| compound | theory | result |
|---|---|---|
| the insertion of SiHF into H3Sn-PH2 | ωB97M-V (PySCF) | dissociation energy of the complex back to reactants 52.77 kJ mol⁻¹; ΔE‡ for insertion -7.38 kJ mol⁻¹; E(products) − E(reactants) -184.53 kJ mol⁻¹ |
| insertion channel of the SiF₂ + H₃Si-F reaction | CCSD(T) at the basis limit | dissociation energy of the complex back to reactants 12.95 kJ mol⁻¹; ΔE‡ for insertion 61.26 kJ mol⁻¹; E(products) − E(reactants) -157.75 kJ mol⁻¹ |
| oxidative addition of the ClH₂Si–AsH₂ bond to N(NH₂) | OrbMol (a learned potential, on PBE0 structures) | dissociation energy of the complex back to reactants 26.47 kJ mol⁻¹; ΔE‡ for insertion -16.69 kJ mol⁻¹; E(products) − E(reactants) -209.59 kJ mol⁻¹ |
| oxidative addition of the F₃Si–NH₂ bond to AlCl | CCSD(T) at the basis limit | dissociation energy of the complex back to reactants 12.93 kJ mol⁻¹; ΔE‡ for insertion 84.23 kJ mol⁻¹; E(products) − E(reactants) -69.95 kJ mol⁻¹ |
| oxidative addition of the H₃Si–PH₂ bond to CF(OH) | MP2 (PySCF) | dissociation energy of the complex back to reactants 24.34 kJ mol⁻¹; ΔE‡ for insertion 54.44 kJ mol⁻¹; E(products) − E(reactants) -157.15 kJ mol⁻¹ |
| insertion channel of the P(OH) + H₃Si-Br reaction | OrbMol (a learned potential, on PBE0 structures) | dissociation energy of the complex back to reactants 11.37 kJ mol⁻¹; ΔE‡ for insertion -17.70 kJ mol⁻¹; E(products) − E(reactants) -185.75 kJ mol⁻¹ |
| the insertion of GaCl into H3Si-PH2 | OrbMol (a learned potential, on PBE0 structures) | dissociation energy of the complex back to reactants 17.26 kJ mol⁻¹; E(products) − E(reactants) -33.94 kJ mol⁻¹ |
| oxidative addition of the H₃Sn–NH₂ bond to SnHCl | CCSD(T) (PySCF, basis: jun-cc-pV(T+d)Z, threshold: 0.0001) | dissociation energy of the complex back to reactants 101.07 kJ mol⁻¹; ΔE‡ for insertion -7.58 kJ mol⁻¹; E(products) − E(reactants) -97.68 kJ mol⁻¹ |
| oxidative addition of the H₃SiH₂Si–OH bond to SiHCl | MP2 (PySCF, basis: jun-cc-pV(Q+d)Z) | dissociation energy of the complex back to reactants 68.47 kJ mol⁻¹; ΔE‡ for insertion -40.30 kJ mol⁻¹; E(products) − E(reactants) -226.34 kJ mol⁻¹ |
| oxidative addition of the H₃Si–NHSiH₃ bond to AlH | MP2 (Psi4, basis: jun-cc-pV(Q+d)Z) | dissociation energy of the complex back to reactants 45.37 kJ mol⁻¹; ΔE‡ for insertion 31.70 kJ mol⁻¹; E(products) − E(reactants) -176.11 kJ mol⁻¹ |
| insertion channel of the SiF(NH₂) + H₃Si-Cl reaction | OrbMol (a learned potential, on PBE0 structures) | dissociation energy of the complex back to reactants 8.49 kJ mol⁻¹; ΔE‡ for insertion 60.48 kJ mol⁻¹; E(products) − E(reactants) -123.61 kJ mol⁻¹ |
| oxidative addition of the H₃Si–OH bond to Ga(CH₃) | OrbMol (a learned potential, on PBE0 structures) | dissociation energy of the complex back to reactants 19.55 kJ mol⁻¹; ΔE‡ for insertion 64.91 kJ mol⁻¹; E(products) − E(reactants) -55.75 kJ mol⁻¹ |